Calculated properties

Within DFT-HSE06, the (110) surface of ScNi (Pm-3m) (4.4 Å film) is found to have a DOS near EF (about ±0.2 eV) of 0.546 states/eV per atom.
Within DFT-r2SCAN, a Cd-on-Ca substitution in cubic CaF2 (1-in-16 replacement) is found to have an energy of substitution of 5.3 eV.